Computed values

We ran optPBE-vdW on Fe4 Ir1 Ru4 [I4/mmm, #139] and found that its density of states within about 0.4 eV of the Fermi level is 1.216 states/eV per atom, its spin polarisation near the Fermi level is -16.67 % and its largest spin moment on one atom is 1.418 μB.